Simulation summary

* Hf4FeIr3 [I4/mmm]: BLYP+SOC magnetization M 0.15 μB per atom
* tetragonal intermetallic CrFe₅Al₄ [P4/mmm, No. 123]: TASK (remark: doubtful) magnetization M 0.98 μB per atom
* Co3Sn4 [R-3m]: GGA-PBEsol magnetization M 0.20 μB per atom
* orthorhombic intermetallic Co₃Pt₂PdNi₂ [Pmmm, No. 47], -1.2% uniaxial strain along [001]: LDA magnetization M 1.01 μB per atom
* trigonal lead manganese fluoride (PbMn₂F₆) [P3̄1m, No. 162]: PBEsol+SOC magnetization M 1.11 μB per atom
* orthorhombic intermetallic Mn₅V₃ [Cmmm, No. 65]: GGA-PBEsol magnetization M 0.24 μB per atom
* Fe3Cu2 [R-3m]: GGA-PBEsol (remark: not the ground state) magnetization M 0.69 μB per atom
* Ba2CuSi2O7 [P-421m], at 4 GPa: r²SCAN+rVV10 magnetization M 0.08 μB per atom
* cubic KMnCl₃, at 2 GPa: DD-r²SCANH magnetization M 0.00 μB per atom
* orthorhombic intermetallic Fe₇Pt [Cmmm, No. 65]: WC magnetization M 2.13 μB per atom
* monoclinic manganese platinum selenide (MnPtSe₄) [C2/m, No. 12]: rev-vdW-DF2 magnetization M 0.45 μB per atom
* cubic cesium manganese iodide (Cs₂MnI₆) [Fm3̄m, No. 225]: r²SCAN magnetization M 0.34 μB per atom
* trigonal titanium manganese telluride (TiMn₂Te₆) [P3̄m1, No. 164]: mBEEF magnetization M 0.70 μB per atom
* tetragonal iron cobalt platinum nitride (FeCo₂PtN) [P4/mmm, No. 123], +2% biaxial strain in the (001) plane: r²SCAN-L magnetization M 1.26 μB per atom
* rhombohedral copper zirconium fluoride (CuZrF₆) [R3̄, No. 148]: r²SCAN magnetization M 0.12 μB per atom
* orthorhombic intermetallic TaWIr₃Co₃ [Amm2, No. 38], at 10 GPa: r²SCAN magnetization M 0.33 μB per atom